Calculated properties

Gd-doped rocksalt AlN with 25% of the cation sites substituted, cell and ions relaxed to zero stress, single Al36Gd12N48 SQS cell
functional: HSE06 on r2SCAN+rVV10 geometries
remark: not checked against measurements; 4f levels left out
VBM relative to wurtzite, aligned at the anions: 0.54 eV
conduction-band offset relative to the wurtzite phase, aligned at the anions: -0.48 eV

absorbed moisture (a single H2O, molecular or as two -OH groups) in amorphous indium-gallium-zinc oxide with a metal atom ratio of 2:3:1, at a site beside a void where it rests at charge 0 as a whole molecule, with O bonded to In at 2.26 Å
functional: HISS
remark: a learned potential made the glass; not checked against measurements, and a related check on crystals missed; one site in one model
total energy of the two-hydroxyl configuration minus that of the molecular configuration: 0.14 eV